1. barium hexaboride (BaB₆) [Pm3̄m]: r²SCAN arithmetic mean of the phonon frequencies 594 1/cm, θD (from mean phonon frequency) 1140 K, widest phononic band gap 82 1/cm, zero-point vibrational energy (ZPVE) 110.5 meV atom⁻¹, cv at 298 K 0.468 J/(g K) [measured: Debye temperature 824 K]
2. RuMgNd₂O₆ [P2₁/c]: r²SCAN centroid of the Nd-projected phonon DOS 130 1/cm, centroid of the Mg-projected phonon DOS 347 1/cm, centroid of the Ru-projected phonon DOS 260 1/cm, centroid of the O-projected phonon DOS 407 1/cm